Computed values

slab model of the orthorhombic Pca21 Hf0.5Zr0.5O2 (001) surface (free-standing, 3 cation layers), polar axis c, Hf and Zr in alternate planes, with 1 × (F⁻ added on the positive face and O replaced by F on the negative face) per 26 Å² cell by HSE06 on r²SCAN+rVV10 geometries (remark: not checked against measurements; the k-mesh can miss a band edge) => ionisation energy (polarization's positive face) 6.77 eV, ionisation energy (polarization's negative face) 8.15 eV, electron affinity (polarization's positive face) 2.10 eV, electron affinity (polarization's negative face) 3.48 eV, calculated band gap (counting any surface states) 4.67 eV
slab model of the orthorhombic Pca21 ZrO2 (110) surface (free-standing, 8 cation layers), polar axis c, with 3 H2O taken up on each face per 37 Å² cell by r²SCAN+rVV10 (remark: the same calculation in HSE06 missed its lab check; sensitive to the arrangement of H; the k-mesh can miss a band edge) => ionisation energy (from the bulk band edge, mean of both faces) 5.87 eV
slab model of the orthorhombic Pca21 HfO2 (111) surface (free-standing, 5 cation layers), polar axis c, with 1 × (NH2⁻ added on the positive face and H⁺ added on the negative face) per 45 Å² cell by r²SCAN+rVV10 (remark: the same calculation in HSE06 missed its lab check; sensitive to the arrangement of H; the k-mesh can miss a band edge) => ionisation energy (from the bulk band edge, polarization's positive face) 6.67 eV, ionisation energy (from the bulk band edge, polarization's negative face) 6.52 eV
a free-standing (210) film of 5 cation layers cut from brookite (Pbca) TiO2, indexed on a 9.2 × 5.4 × 5.1 Å cell, bare by r²SCAN+rVV10 (remark: the same calculation in HSE06 missed its lab check; the k-mesh can miss a band edge) => ionisation energy (from the bulk band edge, mean of both faces) 7.54 eV
free-standing α-Al2O3(11-20) slab (corundum, R-3c) with 4 cation layers, indexed on a 4.8 × 4.8 × 13.0 Å cell, bare by one-shot HSE06 on r²SCAN+rVV10 orbitals and geometries (remark: not checked against measurements; the k-mesh can miss a band edge) => ionisation energy (mean of both faces) 8.09 eV, electron affinity (mean of both faces) 3.11 eV, calculated band gap (counting any surface states) 4.98 eV
6-cation-layer free-standing (10-10) slab of hexagonal wurtzite GaN (P63mc), 2×1 cell, with 5 H2O taken up on each face per 33 Å² cell by one-shot HSE06 on r²SCAN+rVV10 orbitals and geometries (remark: this method missed its lab check; some molecules are loosely bound and turn easily; sensitive to the arrangement of H; the k-mesh can miss a band edge) => ionisation energy (from the bulk band edge, mean of both faces) 7.51 eV
free-standing Hf0.5Zr0.5O2 slab (parent phase: tetragonal P42/nmc, orientation: (101), cation layers: 6), indexed on a 3.6 × 3.6 × 5.2 Å cell, Hf and Zr in alternate planes, bare, doped with 1 Sr for Hf and 1 O vacancy per 45 Å² cell, dopants in the outermost cation layer by one-shot HSE06 on r²SCAN+rVV10 orbitals and geometries (remark: not checked against measurements; the doped film is only metastable; the k-mesh can miss a band edge) => ionisation energy (face near the dopants) 7.13 eV, ionisation energy (far face) 7.41 eV, electron affinity (face near the dopants) 1.98 eV, electron affinity (far face) 2.26 eV, calculated band gap (counting any surface states) 5.15 eV